* Zr₃S₂Se₂Te₂ (P3̄m1), P-3m1 order with 17% unlike pairs: LDA (remark: doubtful: it includes the strain energy of another functional's geometry) energy relative to the P3m1 order with 33% unlike pairs 1.889 meV/atom